First-principles data

HSE06 on r²SCAN geometries run on AlN (P63mc), As substituting for N at an a-type threading edge dislocation (TED), Burgers vector 1/3⟨11-20⟩, line along [0001], glide plane (1-100), core structure: 4 ring, one defect per 10.0 Å of line (remark: the same calculation in r2SCAN missed its lab check in Si; the clean core has a lower form, which was corrected for; the core shifts or is rebuilt, so it depends on the defects' spacing) finished: binding energy to the dislocation (positive if they attract, Fermi level 0.5 eV above the valence band) = 6.74 eV, binding energy to the dislocation (positive if they attract, Fermi level 3.72 eV above the valence band) = 4.54 eV